Simulation summary

Compound; Symmetry; System; Functional; Remark; Result
VMo4Si3; I4/mcm; -; r²SCAN; -; "shear modulus 134 GPa; Young's modulus 340 GPa"
Re3N; P-6m2; gap: HSE06, wavelength: 365, period: 100, width: 30, height: 200; Meep, on r2SCAN+rVV10; -; wire-grid transmittance at 365 nm 45 %
Cs3CoBr5; I4/mcm; -; r2SCAN+U; -; energy of formation -1.65 eV/atom
tetragonal LaOF; P4/nmm; -; r2SCAN with independent particles and HSE06's gap, at long wavelengths; -; "long-wave birefringence by independent particles 0.043; long-wave refractive index by independent particles 1.80"
TaW4; I4/m; -; r²SCAN; -; "width of the hyperbolic range of photon energy 0.00 eV; chroma C* 4; lightness L* 78.6; redness a* 2; yellowness b* 3; least plasma energy over polarisations 6.69 eV"
Zn5Te4Se; I-4; -; r²SCAN; -; volume 27.3 Å³/atom
KCa2LaF8; I4/mmm; -; r²SCAN; -; energy of formation -4.10 eV/atom
BaCa2MgSi2O8; P-3; -; r²SCAN; -; "lattice thermal conductivity along a at 300 K by the Boltzmann equation in r2SCAN 3.16 W/(m K); lattice thermal conductivity along b at 300 K by the Boltzmann equation in r2SCAN 3.16 W/(m K); lattice thermal conductivity along c at 300 K by the Boltzmann equation in r2SCAN 3.88 W/(m K); free path beyond which half of the heat is carried at 300 K by the Boltzmann equation in r2SCAN 11.7 nm; mean lattice thermal conductivity with one isotope of each element at 300 K by the Boltzmann equation in r2SCAN 3.43 W/(m K); share of the heat-carrying phonons' scattering that is by four-phonon collisions at 300 K by the Boltzmann equation in r2SCAN 12.8 %"
Y4GeTe3; Pm-3m; spin-orbit: if heavy; Eliashberg theory (on r2SCAN's linear response, with PBEsol's spin-orbit correction); -; "superconducting temperature by isotropic Eliashberg theory 0.0 K; superconducting temperature by anisotropic Eliashberg theory in r2SCAN, with any correction for spin-orbit coupling 0.0 K; electron-phonon coupling λ 0.35; logarithmic mean energy of the phonons that couple in r2SCAN, with any correction for spin-orbit coupling 12.7 meV; Sommerfeld coefficient γ in r2SCAN, with any correction for spin-orbit coupling 8.55 mJ/(mol K²); product of λ and the phonons' mean square energy in r2SCAN, with any correction for spin-orbit coupling 71 meV²"
Ta3Mo; Immm; -; the Boltzmann equation for a metal (on r2SCAN's electron-phonon coupling, with PBEsol's spin-orbit correction); -; "mean free path of electrons at 300 K in r2SCAN, with any correction for spin-orbit coupling 5.6 nm; phonon-limited resistivity at 300 K in r2SCAN, with any correction for spin-orbit coupling 15.69 μΩ cm; resistivity at 300 K of a square wire 8 nm wide in r2SCAN, with any correction for spin-orbit coupling 16.3 μΩ cm; Drude lifetime of the electrons at 300 K in r2SCAN, with any correction for spin-orbit coupling 8.6 fs; ratio of the highest to the lowest resistivity by direction 2.56; phonon-limited resistivity at 300 K along the best direction 10.59 μΩ cm"
Nd3NTe3(1 0 0) surface; Pnma; -; r²SCAN; 4f levels left out; ionization energy 5.00 eV
Mg2VRh5B2; P4/mbm; -; PBEsol; -; volume 12.5 Å³/atom